{"compound": "trigonal Te", "space_group": "P3121", "system": "+0.5% biaxial strain in the (0001) plane", "method": "PET-MAD-S 1.6 (machine-learned potential)", "energy relative to the unstrained cell [meV/atom]": 0.095, "mean in-plane stress, positive in tension [GPa]": 0.083}